Simulation summary

bare Cu(110), reaction WCl5 → WCl4* + Cl* (dissociative adsorption), 1.08 nm² cell
functional: rev-vdW-DF2//r2SCAN+rVV10
remark: not checked against measurements
E$_{ads}$ of the unreacted molecule (negative = bound): -3.08 eV
ΔE$_{rxn}$ from the separated reactants to the product: -2.95 eV
ΔE$_{rxn}$ from the separated reactants to the product, at the most favourable site found: -3.76 eV